Calculated properties

Crystal & Space group & Method & Intrinsic carrier density at 600 K [cm^-3] & Intrinsic carrier density at 900 K [cm^-3] \\
\hline
magnesium arsenide (MgAs₂) & #98 & r²SCAN + spin-orbit coupling & 1.6e+14 & 1.8e+16 \\